Simulation summary

Crystal	Case	Functional	Remark	Nuclear quadrupole coupling constant C_Q of ⁶⁷Zn [MHz]	Quadrupolar asymmetry parameter η_Q
amorphous InGaZnO4 (cooled at 3 K/ps)	Zn atom (with a share of the trapped electrons; neighbours O at 1.95, 1.99 and 2.04 Å; nearest metal Zn at 2.47 Å; 1.82 Å from the defect) at an O vacancy (charge 0; the missing O was bonded to 1 Ga and 3 Zn; nearest metals Ga at 1.6 Å, Zn at 1.8 Å, Zn at 1.8 Å, Zn at 3.1 Å and Ga at 3.4 Å)	HSE06 on r²SCAN geometries	such values missed their lab check; a learned potential made the glass	-16.3	0.31